Compound  Symmetry  Case  Method  Remark  Surface energy [J/m²]
CoAg2Cu  Ama2  (100) facet, 4.3 Å film  EAM (force field)  -  1.1
GeSiC  P3m1  (11-20) facet, 10.0 Å film  PBEsol  doubtful: it includes the strain energy of another functional's geometry  0.9
HfCoNiSi2  I-4m2  (100) facet, 7.4 Å film  MACE-MPA-0 (machine-learned potential)  -  2.2
rutile CoF2  -  (100) facet, 6.9 Å film  PBEsol  -  0.7
Hf3Sb2S3  P-62m  (10-11) surface, 10.0 Å film  PBE  doubtful: it includes the strain energy of another functional's geometry  0.4
ZrB12  Fm-3m  (001) facet, 7.4 Å film  PET-OMAD-S (machine-learned potential)  -  3.6
Cs2PtH3F3  Fmm2  (110) facet, 6.2 Å film  r2SCAN  -  0.2
CdMgTe2  P3m1  (11-20) surface, 11.4 Å film  r2SCAN  -  0.3
CuNbO3  R-3c  (11-20) facet, 5.1 Å film  PBEsol  -  0.7
Al3SbAs2  P3m1  (11-20) facet, 8.3 Å film  PBEsol  doubtful: it includes the strain energy of another functional's geometry  0.7
Pb5SeTe4  R-3m  (11-20) facet, 9.0 Å film  PBE  doubtful: it includes the strain energy of another functional's geometry  0.3
InGaN2  I-42d  (110) facet, 5.1 Å film  MACE-MPA-0 (machine-learned potential)  -  1.4
potarite (PdHg)  -  (110) facet, 10.6 Å film  LDA  -  1.2
Ta2Si  I4/mcm  (101) facet, 3.9 Å film  LDA  -  2.8
TaSiC2  P6_3mc  (10-10) facet, 11.1 Å film  PBE  -  1.5
wurtzite BP  P63mc  (10-10) surface, 8.3 Å film  PBE  -  1.5
TaNbAs4  Cm  (010) facet, 6.7 Å film  r2SCAN  -  1.7
MoP2  Cmc2_1  (010) facet, 5.6 Å film  PBEsol  -  1.6
C54-TiSi2  -  (010) facet, 10.3 Å film  PBEsol  doubtful: it includes the strain energy of another functional's geometry  2.2
L12 Ag3Mg  -  (111) facet, 9.6 Å film  PBE+D3(BJ)  doubtful: it includes the strain energy of another functional's geometry  1.3
CrFeTe2  P-3m1  (11-20) facet, 6.0 Å film  RPBE  doubtful: it includes the strain energy of another functional's geometry  0.6
ZrTi2N3  Immm  (001) facet, 9.2 Å film  PBEsol  -  3.0
β-Ga2O3  -  (100) facet, 12.1 Å film  PBE  -  0.5
W2GeSi3  Amm2  (010) surface, 6.9 Å film  PBEsol  -  2.4